DFT results

Crystal  Symmetry  Case  Functional  Remark  Principal ¹⁹³Ir hyperfine coupling constant (smallest in magnitude) [MHz]  Iridium-193 hyperfine tensor eigenvalue with the second-largest absolute value [MHz]  ¹⁹³Ir A-tensor principal component of greatest magnitude [MHz]
InGaZnO4  P2/m, No. 10  iridium substituting for gallium (Ir(Ga)), Ga and Zn ordered in rows, charge +3, spin 1/2, about Cs symmetry, nucleus: Ir with 5 O at 1.79 to 2.04 Å, part of the defect and with the most spin  hybrid DFT (HSE06)  transition-metal guests' couplings missed their lab check; much of the isotropic part may be the PAW potential's error; the PAW potential made test molecules' isotropic parts too large; the orbital term is left out, and may be large; the isotropic part lacks core polarization; in a test radical the isotropic part was over 25% off the all-electron value  -50.9  -52.1  -107